Calculations on GeSi2 [C2/m] with r²SCAN yield a G<sub>H</sub> of 65.67 GPa, a Hill-averaged Young's modulus of 158.3 GPa, a Poisson's ratio from the Hill-averaged bulk and shear moduli of 0.205, an empirically predicted hardness H<sub>V</sub> of 9.917 GPa and an isotropic aggregate V<sub>P</sub> of 7.207 km/s.

Calculations on orthorhombic HfSi<sub>2</sub>GeO<sub>8</sub> [Cmm2, no. 35] with PET-OMat-S (machine-learned potential) yield a G<sub>H</sub> of 137.1 GPa, a Hill-averaged Young's modulus of 342.2 GPa, a Poisson's ratio from the Hill-averaged bulk and shear moduli of 0.248, an isotropic aggregate V<sub>P</sub> of 8.077 km/s, a transverse sound velocity v<sub>t</sub> of the polycrystalline aggregate of 4.675 km/s and a Debye temperature derived from elastic moduli of 726.8 K.

With PET-OMat-S (machine-learned potential), we obtain for rhombohedral TiSi<sub>3</sub>C<sub>4</sub> [R3m, no. 160] a G<sub>H</sub> of 95.69 GPa, a Hill-averaged Young's modulus of 245.5 GPa, a C11 of 389.7 GPa, a C12 of 99.85 GPa, a C13 of 71.62 GPa and a C33 of 431.7 GPa.

With PET-MAD-S 1.6 (machine-learned potential), we obtain for Mg2Cd2ZnTe5 [Imm2] a G<sub>H</sub> of 14.51 GPa, a Hill-averaged Young's modulus of 38.68 GPa, a Poisson's ratio from the Hill-averaged bulk and shear moduli of 0.333, an isotropic aggregate V<sub>P</sub> of 3.439 km/s, a transverse sound velocity v<sub>t</sub> of the polycrystalline aggregate of 1.722 km/s and a Debye temperature derived from elastic moduli of 179.0 K.

With PET-MAD-S 1.6 (machine-learned potential), we obtain for tetragonal CaAg<sub>2</sub>InS<sub>4</sub> [I-42m, no. 121] a G<sub>H</sub> of 16.02 GPa, a Hill-averaged Young's modulus of 43.81 GPa, a C11 of 112.6 GPa, a C12 of 58.17 GPa, a C13 of 26.50 GPa and a C33 of 73.11 GPa.

Calculations on tetragonal ordered Mg<sub>0.8</sub>Zn<sub>0.2</sub>O [I4/mmm, no. 139] with rigid-ion Morse (force field) yield a G<sub>H</sub> of 103.0 GPa, a Hill-averaged Young's modulus of 257.5 GPa, a C11 of 311.8 GPa, a C12 of 94.80 GPa, a C13 of 108.5 GPa and a C33 of 300.8 GPa.

With PET-OMat-S (machine-learned potential), we obtain for orthorhombic Zr<sub>2</sub>CSi [Pmn2<sub>1</sub>, no. 31] (remark: doubtful: it relaxed to a cell whose proportions differ from the given one's by over 8%) a G<sub>H</sub> of 59.93 GPa, a Hill-averaged Young's modulus of 151.5 GPa, a Poisson's ratio from the Hill-averaged bulk and shear moduli of 0.264, an isotropic aggregate V<sub>P</sub> of 5.817 km/s, a transverse sound velocity v<sub>t</sub> of the polycrystalline aggregate of 3.294 km/s and a Debye temperature derived from elastic moduli of 426.4 K.

Calculations on trigonal CdZn<sub>2</sub>Se<sub>2</sub>Te [P3m1, no. 156] with PBEsol yield a G<sub>H</sub> of 19.89 GPa, a Hill-averaged Young's modulus of 53.03 GPa, a C11 of 80.51 GPa, a C12 of 37.19 GPa, a C13 of 35.44 GPa and a C33 of 102.7 GPa.

Calculations on monoclinic ordered CaLaAl<sub>1.5</sub>Ga<sub>0.5</sub>Si<sub>2</sub> [Cm, no. 8] with PET-OMAD-S (machine-learned potential) yield a G<sub>H</sub> of 36.68 GPa, a Hill-averaged Young's modulus of 91.59 GPa, a highest Γ-point phonon frequency of the simulation cell of 433.6 cm-1, an energy of mixing ΔE<sub>mix</sub> (reference states: CaLaAl<sub>2</sub>Si<sub>2</sub> and CaLaGa<sub>2</sub>Si<sub>2</sub>, both in space group P-3m1) of -3.701 meV atom⁻¹, a Poisson's ratio from the Hill-averaged bulk and shear moduli of 0.249 and an isotropic aggregate V<sub>P</sub> of 5.284 km/s.

With PBEsol, we obtain for GaAgFr₂F₆ [Fm3̄m] a G<sub>H</sub> of 8.97 GPa, a Hill-averaged Young's modulus of 25.34 GPa, a C11 of 53.11 GPa, a C12 of 46.37 GPa and a C44 of 16.84 GPa.

With Stillinger-Weber (force field), we obtain for trigonal HgZn<sub>5</sub>S<sub>4</sub>Se<sub>2</sub> [P3m1, no. 156] a G<sub>H</sub> of 29.25 GPa, a Hill-averaged Young's modulus of 78.35 GPa, a C11 of 120.0 GPa, a C12 of 60.69 GPa, a C13 of 59.67 GPa and a C33 of 133.1 GPa.

Calculations on monoclinic BiSbGeO<sub>5</sub> [Cm, no. 8] with PBEsol yield a G<sub>H</sub> of 39.28 GPa, a Hill-averaged Young's modulus of 97.32 GPa, a highest Γ-point phonon frequency of the simulation cell of 839.1 cm-1, an energy of mixing ΔE<sub>mix</sub> (reference states: Bi<sub>2</sub>GeO<sub>5</sub> and Sb<sub>2</sub>GeO<sub>5</sub>, both in space group Cmc21) of 4.333 meV atom⁻¹, a Poisson's ratio from the Hill-averaged bulk and shear moduli of 0.239 and an isotropic aggregate V<sub>P</sub> of 4.044 km/s.

With PBEsol, we obtain for rhombohedral ordered In<sub>0.6</sub>Ga<sub>0.4</sub>As<sub>0.4</sub>Sb<sub>0.6</sub> [R3m, no. 160] a G<sub>H</sub> of 25.16 GPa, a Hill-averaged Young's modulus of 64.72 GPa, a C11 of 87.29 GPa, a C12 of 34.47 GPa, a C13 of 28.71 GPa and a C33 of 96.08 GPa.

Calculations on tetragonal Ca<sub>3</sub>MgSc<sub>2</sub>Ag<sub>6</sub> [I4mm, no. 107] with PET-OMAD-S (machine-learned potential) yield a G<sub>H</sub> of 21.56 GPa, a Hill-averaged Young's modulus of 56.99 GPa, a highest Γ-point phonon frequency of the simulation cell of 215.7 cm-1, an energy of mixing ΔE<sub>mix</sub> (reference states: Ca<sub>2</sub>ScAg<sub>3</sub> and Mg<sub>2</sub>ScAg<sub>3</sub>, both in space group P4/mmm) of 8.212 meV atom⁻¹, a Poisson's ratio from the Hill-averaged bulk and shear moduli of 0.322 and an isotropic aggregate V<sub>P</sub> of 3.795 km/s.

With PBEsol, we obtain for trigonal Sc<sub>3</sub>In<sub>2</sub>GaN<sub>6</sub> [P-3m1, no. 164] a G<sub>H</sub> of 102.5 GPa, a Hill-averaged Young's modulus of 263.2 GPa, a C11 of 384.7 GPa, a C12 of 132.4 GPa and a C13 of 103.0 GPa.

Calculations on orthorhombic Mg<sub>2</sub>CdS<sub>2</sub>Se [Cmc2<sub>1</sub>, no. 36] with PET-OMat-S (machine-learned potential) yield a G<sub>H</sub> of 17.88 GPa, a Hill-averaged Young's modulus of 48.02 GPa, a Poisson's ratio from the Hill-averaged bulk and shear moduli of 0.343, an isotropic aggregate V<sub>P</sub> of 4.731 km/s, a transverse sound velocity v<sub>t</sub> of the polycrystalline aggregate of 2.315 km/s and a Debye temperature derived from elastic moduli of 264.0 K.